First-principles data

crystal & space group & system & functional & remark & result \\
\hline
Pd-Ag-Cu compound Pd$_{2}$AgCu$_{3}$ & I4/mmm, no. 139 & I4/mmm order with 67% unlike pairs & OFR2 & doubtful: it includes the strain energy of another functional's geometry & formation energy -0.06 eV/atom \\
lanthanum gold gallium oxide (LaAu$_{2}$GaO$_{4}$) & C2/m, no. 12 & - & DFT (PBEsol) & - & electron effective mass 0.30 m_e \\
Pd$_{4}$Te$_{3}$SeI$_{8}$ & Cm, no. 8 & - & r2SCAN+D3(BJ) & - & volume 30.3 Å³/atom \\
Ge$_{2}$S$_{3}$H$_{2}$ & R-3, no. 148 & +0.75% biaxial strain in the (0001) plane & rev-vdW-DF2 & doubtful: two programs disagree under rev-vdW-DF2 & hole mass (harmonic mean over directions) 6.895 m_e \\
W-Mo-Co-Ni compound W$_{2}$MoCo$_{2}$Ni$_{7}$ & C2/m, no. 12 & -4.5% biaxial strain in the (010) plane & CHGNet 0.3.0 (machine-learned potential) & - & volume 11.5 Å³/atom \\
UTcC2 & Pnma & +4.5% shear strain between [001] and [100] & DFT (r2SCAN) & - & density of states within about 0.4 eV of the Fermi level 1.162 states/eV per atom; energy relative to the unstrained cell 8.927 meV/atom; shear stress 5.555 GPa \\
tetragonal MgSnBi2 & No. 123 & - & DFT (PBEsol) & - & formation energy -0.03 eV/atom \\
beryllium mercury sulfide (BeHg$_{3}$S$_{4}$) & P-43m, no. 215 & - & PET-MAD-S 1.6 (machine-learned potential) & without LO-TO splitting & highest zone-center phonon 482 cm-1 \\